When tetragonal Hf<sub>2</sub>VC<sub>3</sub> in I4/mmm is calculated with HSE06, the density of states within about 0.2 eV of the Fermi level is 0.274 states/eV per atom. We ran HSE06 on orthorhombic Ag<sub>2</sub>GeS<sub>2</sub>Te(010) in Imm2 (5.9 Å film) and found that its mean distance to the nearest neighbour is 2.356 Å, its distance between the film's outermost nuclei is 3.884 Å and its shortest distance between two atoms is 2.181 Å. We ran HSE06 on rhombohedral Sr<sub>2</sub>PtAl in R3m and found that its density of states within about 0.4 eV of the Fermi level is 0.671 states/eV per atom. We ran PBEsol on S substituting for As (site 4 of 4) in Ga5Al2As4Sb3 in Cm (1 in 12) and found that its computed gap between filled and empty levels is 0.000 eV.